Simulation summary

Formula & System & Functional & Remark & Mean static electronic polarizability [Å³] \\
\hline
gaseous ScO(OH) & name: hydroxooxoscandium & ωB97M-V without VV10//ωB97X-D3(BJ) & not checked against measurements & 5.44 \\
gaseous W(tBu)F5 & name: (tert-butyl)pentafluorotungsten & ωB97M-V without VV10//ωB97X-D3(BJ) & not checked against measurements & 14.6 \\
gaseous Ru(allyl)2(cod) & name: bis(allyl)(1,5-cyclooctadiene)ruthenium & ωB97M-V without VV10//ωB97X-D3(BJ) & not checked against measurements & 28.5 \\
gaseous Ru(MeCp)(dmpd) & name: (2,4-dimethylpentadienyl)(methylcyclopentadienyl)ruthenium & ωB97M-V without VV10//ωB97X-D3(BJ) & not checked against measurements & 26.1 \\
gaseous SiH2(NMe2) & name: (dimethylamido)dihydridosilicon & ωB97M-V without VV10//ωB97X-D3(BJ) & not checked against measurements & 10.7 \\
gaseous Nb(O)Me & name: methyloxoniobium & ωB97M-V without VV10//ωB97X-D3(BJ) & not checked against measurements & 12.1 \\
gaseous In(OEt)3 & name: triethoxoindium & ωB97M-V without VV10//ωB97X-D3(BJ) & not checked against measurements & 18.2 \\
gaseous CH & name: methylidyne & ωB97M-V without VV10//ωB97X-D3(BJ) & not checked against measurements & 2.22 \\
gaseous Ru(Me-amd)(CO) & name: carbonyl(N,N'-dimethylacetamidinato)ruthenium & ωB97M-V without VV10//ωB97X-D3(BJ) & not checked against measurements & 18.1 \\
gaseous SiH(CF3) & name: hydrido(trifluoromethyl)silicon & ωB97M-V without VV10//ωB97X-D3(BJ) & not checked against measurements & 7.04 \\
gaseous TaF5(py) & name: pentafluoro(pyridine)tantalum & ωB97M-V without VV10//ωB97X-D3(BJ) & not checked against measurements & 15.3 \\
gaseous IrF3(NH2) & name: amidotrifluoroiridium & ωB97M-V without VV10//ωB97X-D3(BJ) & not checked against measurements & 8.18 \\
gaseous Ru(dmbd)(CO) & name: carbonyl(2,3-dimethylbutadiene)ruthenium & ωB97M-V without VV10//ωB97X-D3(BJ) & not checked against measurements & 18.5 \\
gaseous AlMe(NiPr2) & name: (diisopropylamido)(methyl)aluminium & ωB97M-V without VV10//ωB97X-D3(BJ) & not checked against measurements & 20.2 \\
gaseous Rh(thd)(CO) & name: carbonyl(2,2,6,6-tetramethyl-3,5-heptanedionato)rhodium & ωB97M-V without VV10//ωB97X-D3(BJ) & not checked against measurements & 29.2 \\
gaseous CrOCl3 & name: trichlorooxochromium & ωB97M-V without VV10//ωB97X-D3(BJ) & not checked against measurements & 12.4 \\
gaseous La(iPr-fmd) & name: (N,N'-diisopropylformamidinato)lanthanum & ωB97M-V without VV10//ωB97X-D3(BJ) & not checked against measurements; a ground state's spin is unsure & 45.6 \\
gaseous As(O)H2 & name: dihydridooxoarsenic & ωB97M-V without VV10//ωB97X-D3(BJ) & not checked against measurements & 5.73 \\
gaseous SiClBrI2 & name: bromochlorodiiodosilane & ωB97M-V without VV10//ωB97X-D3(BJ) & not checked against measurements & 19.0 \\
gaseous Pt(CO)2(CNMe) & name: dicarbonyl(methyl isocyanide)platinum & ωB97M-V without VV10//ωB97X-D3(BJ) & not checked against measurements & 15.5 \\
gaseous Rh(CO)(N2) & name: carbonyl(dinitrogen)rhodium & ωB97M-V without VV10//ωB97X-D3(BJ) & not checked against measurements & 11.0 \\
gaseous [CuBr]2 & name: copper monobromide dimer & ωB97M-V without VV10//ωB97X-D3(BJ) & not checked against measurements & 12.4 \\
gaseous LaCl & name: lanthanum monochloride & ωB97M-V without VV10//ωB97X-D3(BJ) & not checked against measurements; a ground state's spin is unsure; spin-contaminated & 26.9 \\
gaseous WOCl3 & name: trichlorooxotungsten & ωB97M-V without VV10//ωB97X-D3(BJ) & not checked against measurements & 12.7 \\
gaseous HfF4 & name: hafnium tetrafluoride & ωB97M-V without VV10//ωB97X-D3(BJ) & not checked against measurements & 5.09 \\
gaseous As4 & name: tetraarsenic & ωB97M-V without VV10//ωB97X-D3(BJ) & not checked against measurements & 17.2 \\
gaseous NiH2 & name: nickel dihydride & ωB97M-V without VV10//ωB97X-D3(BJ) & not checked against measurements; a ground state's spin is unsure & 4.92 \\
gaseous RhH & name: rhodium monohydride & ωB97M-V without VV10//ωB97X-D3(BJ) & not checked against measurements & 5.98 \\
gaseous VH2 & name: vanadium dihydride & ωB97M-V without VV10//ωB97X-D3(BJ) & not checked against measurements & 6.68 \\
gaseous NiCl2(thf) & name: dichloro(tetrahydrofuran)nickel & ωB97M-V without VV10//ωB97X-D3(BJ) & not checked against measurements & 15.7 \\
gaseous AlH(nPr) & name: hydrido(propyl)aluminium & ωB97M-V without VV10//ωB97X-D3(BJ) & not checked against measurements & 12.0 \\
gaseous Nb(SiH3)Cl4 & name: tetrachloro(silyl)niobium & ωB97M-V without VV10//ωB97X-D3(BJ) & not checked against measurements & 20.0 \\